Computed values

## Li4BaAs2 (R-3m), Si substituting for As, 1 in 14
DFT-LDA results
remark: doubtful
total spin moment m$_s$ of the cell: 0.479 μ_B
maximum spin magnetic moment on a single atom: 0.061 μ_B

## tetragonal Al$_3$GaN$_4$ (P-4m2), neutral vacant aluminum site (site 1 of 2), supercell of 32 atoms
r²SCAN+rVV10 results
total spin moment m$_s$ of the cell: 1 μ_B
maximum spin magnetic moment on a single atom: 0.196 μ_B

## trigonal As$_8$Ga$_9$N (P31m), neutral hydrogen in an interstitial position, supercell of 36 atoms
DFT-LDA results
remark: doubtful: the moment doesn't fit the electron count, so bands are partly filled on this k-mesh
total spin moment m$_s$ of the cell: 0.752 μ_B
maximum spin magnetic moment on a single atom: 0.108 μ_B

## rhombohedral MgNiO$_3$ (R-3), neutral vacant nickel site, supercell of 40 atoms
r²SCAN+rVV10 results
total spin moment m$_s$ of the cell: 4 μ_B
maximum spin magnetic moment on a single atom: 0.691 μ_B

## monoclinic Mn$_2$O$_8$Sn$_3$ (C2/m), substitutional phosphorus impurity at the oxygen site (next to 3 Sn), 1-in-16 replacement
r²SCAN+rVV10 results
total spin moment m$_s$ of the cell: 19 μ_B
maximum spin magnetic moment on a single atom: 4.289 μ_B

## orthorhombic Al$_4$O$_7$V (Cmcm), substitutional tantalum impurity at the vanadium site, 1-in-4 replacement
DFT (PBEsol) results
remark: doubtful: the moment doesn't fit the electron count, so bands are partly filled on this k-mesh
total spin moment m$_s$ of the cell: 6.317 μ_B
maximum spin magnetic moment on a single atom: 2.265 μ_B

## tetragonal HfO$_3$Sr (I4/mcm), substitutional vanadium impurity at the strontium site, 1-in-8 replacement
HSE06 hybrid DFT results
total spin moment m$_s$ of the cell: 3 μ_B
maximum spin magnetic moment on a single atom: 2.496 μ_B

## InGaAl2N4 (Amm2), neutral Ga vacancy, 32-atom cell
DFT-LDA results
total spin moment m$_s$ of the cell: 2.999 μ_B
maximum spin magnetic moment on a single atom: 0.743 μ_B

## trigonal C$_3$HfSi$_2$ (P3m1), substitutional aluminum impurity at the silicon site (site 4 of 4), doped with 25% aluminum
DFT (PBEsol) results
remark: doubtful
total spin moment m$_s$ of the cell: 0.093 μ_B
maximum spin magnetic moment on a single atom: 0.047 μ_B

## chalcopyrite CuGaTe2 (I-42d), Co substituting for Cu, 1 in 8
r²SCAN+rVV10 results
total spin moment m$_s$ of the cell: 2 μ_B
maximum spin magnetic moment on a single atom: 1.858 μ_B

## triclinic AlLuNb$_2$O$_8$ (P1), substitutional hafnium impurity at the niobium site (6-fold site), 1-in-6 replacement
r2SCAN meta-GGA results
total spin moment m$_s$ of the cell: 1 μ_B
maximum spin magnetic moment on a single atom: 0.657 μ_B

## Ag2CdSiS4 (Pmn21), Sb substituting for Cd, 1 in 4
vdW-DF2 results
total spin moment m$_s$ of the cell: 1 μ_B
maximum spin magnetic moment on a single atom: 0.540 μ_B

## geikielite (MgO$_3$Ti), substitutional lutetium impurity at the magnesium site, 1-in-8 replacement
r2SCAN meta-GGA results
total spin moment m$_s$ of the cell: 1 μ_B
maximum spin magnetic moment on a single atom: 0.393 μ_B

## monoclinic Al$_3$Ga$_4$N$_3$P$_4$ (Cm), neutral vacant aluminum site (next to 1 N), supercell of 42 atoms
DFT-LDA results
remark: doubtful
total spin moment m$_s$ of the cell: 0.000 μ_B
maximum spin magnetic moment on a single atom: 0.000 μ_B

## triclinic NiO$_{10}$Se$_2$V$_2$ (P-1), neutral vacant selenium site, supercell of 30 atoms
DFT (PBEsol) results
total spin moment m$_s$ of the cell: 2.001 μ_B
maximum spin magnetic moment on a single atom: 0.818 μ_B

## monoclinic Si$_2$Sn (P2/m), substitutional nitrogen impurity at the silicon site (site 2 of 4), 1-in-16 replacement
r2SCAN meta-GGA results
remark: doubtful: the moment doesn't fit the electron count, so bands are partly filled on this k-mesh
total spin moment m$_s$ of the cell: 0.695 μ_B
maximum spin magnetic moment on a single atom: 0.221 μ_B